At the r2SCAN+U level, brannerite-type ZnV2O6 (C2/m) shows a magnetic moment per atom of 0.00 Bohr magnetons per atom.

At the r2SCAN level, EuH4N2 (I41/amd) shows a density of 3.83 g cm⁻³, an E_compound − E_competing phases of -55 meV per atom, an atomisation energy per atom of 3.63 eV/atom and a DOS at E_F of 0.27 per eV per atom.